{"compound": "N on O's site in amorphous In-Ga-Zn oxide (In:Ga:Zn = 1:3:2)", "system": "charge +1, as N bonded to an O, with O bonded to Ga at 1.99 Å, Zn at 2.02 Å, and N bonded to Zn at 1.88 Å, Ga at 1.90 Å, Zn at 2.08 Å", "method": "r²SCAN", "remark": "a learned potential made the glass", "O-N bond length [Å]": 1.478, "highest harmonic wavenumber of the defect's atoms, with the host held [cm-1]": 848, "Bader charge of that O [e]": -0.87, "Bader charge of that N [e]": -0.87}
{"compound": "gas-phase dissociative ionization e⁻ + Ru(allyl)Br → RuBr⁺ + allyl + 2 e⁻", "method": "CCSD(T)//ωB97X-D3(BJ)", "remark": "not checked against measurements", "thermochemical threshold energy at 0 K [eV]": 11.31}
{"compound": "TiSi2", "space_group": "Cmcm, orthorhombic", "system": "point defect B_Si, the 4c Si site whose nearest neighbor is Si at 2.51 Å", "method": "LAK + defect scattering theory", "remark": "not checked against measurements; may not be converged with the cell's size", "residual resistivity in the dilute limit (averaged over directions) [μΩ cm per at.%]": 2.91}
{"compound": "pseudomorphic Ru/Rh(110)", "system": "1 monolayer", "method": "r²SCAN+rVV10", "remark": "the slab's magnetism may be an artefact", "work function [eV]": 4.48, "shortest distance from the first layer to substrate Rh [Å]": 2.54, "Bader charge per atom of the first layer [e]": 0.12, "magnitude of the top layer's Hirshfeld spin moment per atom [μB]": 0.82, "top layer's d-band centre relative to the Fermi level [eV]": -1.53}
{"compound": "w-AlN", "system": "point defect B_Al, charge +1, spin 1/2, about Cs symmetry, nucleus: Al with 4 N at 1.86 to 1.88 Å, 1.88 Å from the atom with the most spin, mean of 2 alike", "method": "PBEsol on HSE06 geometries", "net spin on the atom (in its Voronoi cell) [electrons]": 0.002}
{"compound": "gaseous aluminium trichloride dimer (Al2Cl6)", "system": "Al atom (bonded to 4 Cl; one of 2 alike), isolated molecule", "method": "HSE06 ΔSCF on r²SCAN+rVV10 geometries", "remark": "its lab check passed, but lacked some of these elements", "core-level Al 2p3/2 binding-energy shift (relative to Al bonded to 3 Cl in gaseous AlCl3) [eV]": -0.06}
{"compound": "the gas-phase dissociation Ru(chd)(CO)3⁺ → Ru(CO)3 + chd⁺", "system": "chd: 1,3-cyclohexadiene", "method": "ωB97M-V//ωB97X-D3(BJ)", "remark": "not checked against measurements", "dissociation energy at 0 K [eV]": 3.35}
{"compound": "tetragonal (P42/nmc) HfO2 with Y on 6.25% of the cation sites, Ti on 3.12% of the cation sites and compensating vacancies on 1.56% of the O sites", "system": "stress-free, one quasi-random Hf29Y2TiO63 cell", "method": "r²SCAN+rVV10", "remark": "not checked against measurements", "mean optical permittivity": 4.74}
{"compound": "Al(CH3CH(CH2)CH3)2Cl* decomposition to Al(CH3CH(CH2)CH3)Cl* and CH3CH(CH2)CH3* on the Al-terminated (110) surface of Al3Ta", "method": "harmonic transition-state theory on rev-vdW-DF2", "remark": "this method missed its lab check on barriers", "log10 of the backward rate constant in s⁻¹ (300 °C, per site at unit coverages)": 11.4, "log10 of the reaction probability per collision from the gas (300 °C)": 0.0}
{"compound": "single platinum adatom on bare TiN(111) ending in Ti", "method": "transition-state theory on RPBE with rev-vdW-DF2's prefactor", "remark": "the same calculation in r2SCAN+rVV10 missed its lab check on barriers; the program warned about an electronic state; the slab's magnetism may be an artefact", "rate per path of hopping in the easiest direction (25 °C) [s⁻¹]": 1.6e+08, "rate per path of hopping in the easiest direction (100 °C) [s⁻¹]": 9.8e+08, "rate per path of hopping in the easiest direction (250 °C) [s⁻¹]": 7.9e+09, "rate per path of hopping in the easiest direction (400 °C) [s⁻¹]": 2.5e+10}
{"compound": "hydroxylated (111) surface of bixbyite In2O3 with a bridging OH density of 3.4 nm⁻²", "system": "band of the Si-O stretch of O bonded to two In and Si (one mode per cell) at the reacting site after the step O-H* + SiMe3(NMe2) → O-SiMe3* + HNMe2, 1.8 nm² cell", "method": "rev-vdW-DF2", "remark": "such values missed their lab check in r2SCAN+rVV10; the product may have lower forms", "harmonic wavenumber [cm-1]": 891}
{"compound": "adsorbed tungsten cluster of 2 atoms on clean GaN(10-10)", "system": "unreacted with the surface", "method": "PBEsol", "remark": "the same calculation in r2SCAN+rVV10 missed its lab check; rests on an intact structure that is metastable against reacting with the surface", "energy of the heaped or upright form less the flat-lying form [eV]": 2.40}
{"compound": "polar o-Hf0.5Zr0.5O2 with 12.5% of the cations replaced by B and 3.12% of the O sites left vacant as compensation", "system": "stress-free, one quasi-random Hf14Zr14B4O62 cell", "method": "LDA", "remark": "not checked against measurements", "calculated band gap (counting any defect levels) [eV]": 3.56}
{"compound": "Si-Br hydrolysis of SiH(SiH3)2-Br by H2O (halogen-etched Si cluster model, aqueous)", "system": "3 further explicit waters, in pure water, associative path", "method": "r²SCAN-D4/SMD//B3LYP-D4", "remark": "this method missed its lab check", "Gibbs energy of the reactant complex relative to the separated reactants (25 °C) [kJ/mol]": 19.7, "Gibbs energy of the intermediate relative to the separated reactants (adduct, 25 °C) [kJ/mol]": 9.8, "Gibbs energy of the second transition state relative to the separated reactants (Si-Br breaks and H transfer, 25 °C) [kJ/mol]": 5.8, "Gibbs energy of the product complex relative to the separated reactants (25 °C) [kJ/mol]": -13.7}
{"compound": "HfSiO4", "space_group": "I41/amd", "system": "vacancy of Si, charge -3, spin 1/2, about Cs symmetry", "method": "r²SCAN on HSE06 geometries", "remark": "this charge is never the stable one", "net spin on all the Hf atoms [electrons]": -0.01, "net spin on all the O atoms [electrons]": 1.00, "net spin on all the Si atoms [electrons]": 0.01}
{"compound": "4H hexagonal SrHfO3", "system": "stress-free", "method": "HSE06 on r²SCAN+rVV10 geometries", "remark": "not checked against measurements; the 4H hexagonal cell's phonons weren't tested", "energy relative to the perovskite phase [meV per formula unit]": 600.1}